Computed values

## Te8Se (space group C2), temperature: 300, bands: hse06, doping: 18
Boltzmann transport at a constant relaxation time (r2SCAN's bands fitted to HSE06's, without spin-orbit coupling) results
thermoelectric power from the band structure alone at an electron density of 10¹⁸ cm⁻³ and 300 K: -321 μV K⁻¹
mc* (electrons, n = 10¹⁸ cm⁻³, T = 300 K): 0.17 m0
n-type Fermi surface complexity factor Nv*K* (10¹⁸ cm⁻³, 300 K): 1.8
maximum n-type power factor at room temperature (τ = 10 fs): 3.2 μW/(cm K²)
doping-optimised n-type power factor along the most favourable axis at room temperature for a 10 fs scattering time: 4.8 μW/(cm K²)
ratio of the maximum n-type power factor along the best axis to the worst-axis power factor at the same carrier concentration and 300 K: 2.0